| compound | space group | method | remark | magnetic moment [μB per atom] |
|---|---|---|---|---|
| Cr2S3 | R-3c | r²SCAN | - | 1.20 |
| orthorhombic Sr2LaVO6 | Cmc21, orthorhombic | r²SCAN | - | 0.00 |
| cubic Th3TlN | Pm-3m, cubic | r²SCAN | - | 0.00 |
| orthorhombic Na2CdSiS4 | Pmn21, orthorhombic | HSE | - | 0.00 |
| tetragonal Yb3O4Cl | P4/mmm, tetragonal | r²SCAN | the magnetic order is undecided | 0.38 |
| cubic K2LiAgF6 | Fm-3m, cubic | r²SCAN | - | 0.00 |
| cubic Tm4Ag9In3 | Pm-3m, cubic | GGA-PBE | 4f moments left out | 0.00 |
| tetragonal V2Pt | I4/mmm, tetragonal | GGA-PBE | - | 0.00 |
| double perovskite Ba2EuNbO6 | I4/m, tetragonal | r²SCAN | the magnetic order is undecided | 0.60 |
| tetragonal Rb2Mo2OBr6 | I4/mmm, tetragonal | r²SCAN+U+rVV10 | - | 0.00 |
| MoBrCl3 | P-1 | r²SCAN+U+rVV10 | - | 0.00 |
| tetragonal PmZn6 | I4/mmm, tetragonal | r²SCAN | 4f moments left out | 0.00 |